First-principles data

Crystal; Space group; Functional; Result
Na3CeBi3Se8; R-3m; r2SCAN+rVV10; "per-atom electron population of the occupied Se(4p) states 4.7; occupied Se 4p band center relative to the valence band maximum -1.57 eV"
SnTaO3; C2, no. 5; r²SCAN; "per-atom electron population of the occupied O(2p) states 4.9; centre of gravity of the occupied O 2p states with respect to the Fermi energy -4.37 eV"
Mn3Ni12Ga; P4/mmm; r²SCAN; "per-atom electron population of the occupied Ga(4p) states 2.6; centre of gravity of the occupied Ga 4p states with respect to the Fermi energy -4.36 eV"
Ba2MnTe3; Pnma, no. 62; r2SCAN+rVV10; "per-atom electron population of the occupied Ba(5p) states 6.0; occupied Ba 5p band center relative to the valence band maximum -13.02 eV; per-atom electron population of the occupied Mn(3d) states 5.4; occupied Mn 3d band center relative to the valence band maximum -2.94 eV; per-atom electron population of the occupied Te(5s) states 1.9; occupied Te 5s band center relative to the valence band maximum -10.10 eV"
Y6Al2C; Fm-3m, no. 225; r²SCAN; "per-atom electron population of the occupied Y(4d) states 2.0; centre of gravity of the occupied Y 4d states with respect to the Fermi energy -1.75 eV; per-atom electron population of the occupied Al(3p) states 2.6; centre of gravity of the occupied Al 3p states with respect to the Fermi energy -1.61 eV; per-atom electron population of the occupied C(2p) states 3.3; centre of gravity of the occupied C 2p states with respect to the Fermi energy -2.87 eV"
C13H13ClN4O; P-1, no. 2; r2SCAN+rVV10; "per-atom electron population of the occupied C(2p) states 2.7; occupied C 2p band center relative to the valence band maximum -5.20 eV; per-atom electron population of the occupied H(1s) states 0.7; occupied H 1s band center relative to the valence band maximum -5.81 eV; per-atom electron population of the occupied O(2p) states 4.6; occupied O 2p band center relative to the valence band maximum -3.46 eV"
Sc6AsSe3; P21/m; r²SCAN; "per-atom electron population of the occupied Se(4p) states 4.7; centre of gravity of the occupied Se 4p states with respect to the Fermi energy -5.08 eV"
Ba2HTeF; I-4m2; r2SCAN+rVV10; "per-atom electron population of the occupied Ba(5p) states 6.0; occupied Ba 5p band center relative to the valence band maximum -12.39 eV; per-atom electron population of the occupied H(1s) states 1.6; occupied H 1s band center relative to the valence band maximum -1.79 eV; per-atom electron population of the occupied Te(5s) states 1.9; occupied Te 5s band center relative to the valence band maximum -9.26 eV"
Na2InPuBr8; P2/m, no. 10; r2SCAN+U; "per-atom electron population of the occupied In(5s) states 0.9; occupied In 5s band center relative to the valence band maximum -6.01 eV; per-atom electron population of the occupied In(5p) states 1.4; per-atom electron population of the occupied Pu(6d) states 1.8; per-atom electron population of the occupied Pu(5f) states 5.3; occupied Pu 5f band center relative to the valence band maximum -0.52 eV"
CeAuI5; C2/c, no. 15; r2SCAN+rVV10; "per-atom electron population of the occupied Ce(5d) states 2.2; per-atom electron population of the occupied Ce(4f) states 1.1; occupied Ce 4f band center relative to the valence band maximum -0.64 eV; per-atom electron population of the occupied Au(5d) states 9.7; occupied Au 5d band center relative to the valence band maximum -3.02 eV; per-atom electron population of the occupied I(5p) states 5.2"
C20H26N4O6S2; P-1, no. 2; r2SCAN+rVV10; "per-atom electron population of the occupied N(2p) states 3.3; occupied N 2p band center relative to the valence band maximum -5.31 eV; per-atom electron population of the occupied S(3p) states 2.7; occupied S 3p band center relative to the valence band maximum -4.56 eV"
TiNb2Rh3; Cmmm, no. 65; r²SCAN; "per-atom electron population of the occupied Ti(3d) states 2.7; centre of gravity of the occupied Ti 3d states with respect to the Fermi energy -2.73 eV; per-atom electron population of the occupied Nb(4d) states 4.1; centre of gravity of the occupied Nb 4d states with respect to the Fermi energy -2.67 eV; per-atom electron population of the occupied Rh(4d) states 8.2; centre of gravity of the occupied Rh 4d states with respect to the Fermi energy -3.36 eV"